DFT results

Calculations on thermal ALD of Mo on Mo(110) from Mo(CH2CHCHCH2)3, then NH3, then H2 (doses: 10 Pa for 2 s then 100 Pa for 10 s then 100 Pa for 10 s, with 5 s purges) with a mean-field microkinetic model on r2SCAN+rVV10//rev-vdW-DF2 (worse than guessing on published processes) (remark: this model missed its lab check; the precursor already loosens a ligand as it lands; the model has no sink for the precursor's carbon, so any that stays limits growth; no growth of Mo, with solid MoC favoured; that may be false, as this functional puts deposition too far uphill) yield a net Mo growth per cycle at 200 °C of 0.00 atoms/nm² and a net Mo growth per cycle at 400 °C of 0.051 atoms/nm².